First-principles data

Crystal & Space group & Case & Method & Remark & Result & experimental value \\
\hline
InGaN2 & C2 & - & DFT (r2SCAN) & - & formation energy -0.33 eV per atom & - \\
In₃BO₆ & Pnma & (110) face & DFT (r2SCAN) & - & surface energy 1.25 J/m² & - \\
copper rhodium telluride (CuRh₂Te₄) & C2/m & - & r2SCAN+rVV10 & - & shear modulus 31 GPa; Young's modulus 82 GPa & - \\
Hf2TaMoC4 & R-3m & (01-18) surface & the study of adsorption in HSE06 (starting from r2SCAN's structures) & - & adsorption energy of H by HSE06 -0.31 eV; adsorption energy of N by HSE06 -0.43 eV; adsorption energy of H less that of N by HSE06 0.12 eV & - \\
MoAs2S & P-1 & - & DFT (r2SCAN) & - & shear modulus 40 GPa; Young's modulus 99 GPa & - \\
Sc₂Zr₃H₄S₂ & I4/mmm & - & DFT (r2SCAN) & - & formation energy -1.02 eV per atom & - \\
strontium ruthenium antimonide (Sr₄Ru₇Sb₈) & C2/m & - & DFT (r2SCAN) & - & density 7.54 g/cm³; cohesive energy 4.30 eV/atom; states at Fermi level 0.364 per eV per atom & - \\
ThSbF & I4₁md & - & r2SCAN+rVV10 & - & shear modulus 53 GPa; Young's modulus 136 GPa & - \\
ScAlO3 & C2/m & (100) surface & DFT (r2SCAN) & - & surface energy 0.69 J/m² & - \\
CuHTe & P213 & - & r2SCAN+rVV10 & - & shear modulus 13 GPa; Young's modulus 36 GPa & - \\
Li2Pd2Be & Immm & - & DFT (r2SCAN) & - & net magnetic moment 0.00 μB per atom & - \\
titanium zinc nitride (Ti₂ZnN) & Cmcm & - & RPBE & −1.98 eV on another face & adsorption energy of CO by RPBE -1.04 eV & - \\
copper scandium sulfide (CuSc₅S₈) & F4̄3m & - & DD-r2SCANH with spin-orbit coupling & - & theoretical band gap 2.15 eV & - \\
Sr5LaAlHf3Ge2O18 & Cm & - & DFT (r2SCAN) & - & density 7.09 g/cm³; energy above competing phases 20 meV/atom; cohesive energy 6.40 eV/atom & - \\
Sc₈C₂N₃ & C2/m & (201̄) face & DFT (r2SCAN) & - & surface energy 1.29 J/m² & - \\
TeF6 & R-3 & - & r2SCAN+rVV10 & - & density 4.17 g/cm³; cohesive energy 3.34 eV/atom & TeF6 (phase not stated): density = 4.006 g/cm³ (82 K) \\